DFT results

Crystal & Symmetry & System & Functional & Remark & Result \\
\hline
methylated amorphous SiO$_{2}$ with 2.8 × 10¹⁴ Si-CH$_{3}$/cm² and 1.4 × 10¹⁴ OH/cm² (SiOCH model) & - & reaction O-H* + Ru(cymene)(chd) → O-Ru(cymene)(chd·H)* (Ru(cymene)(chd) = (1,3-cyclohexadiene)(p-cymene)ruthenium), simulation cell cross-section 1.45 nm² & HSE06-D3(BJ)//r2SCAN+rVV10 & not checked against measurements; one patch of a glass that a learned potential made; the slab may have a lower form & reaction energy to the adsorbed products, relative to the separated reactants -0.65 eV \\
zinc-blende SiGe & F-43m & interstitial C, an ordered alloy, charge 0, C2v symmetry, local vibrational mode: the 2nd highest of 3, mainly a stretch of Ge-C & RPBE at r2SCAN's lattice & - & harmonic wavenumber for a supercell of 64 lattice sites with single-k-point sampling 737 1/cm \\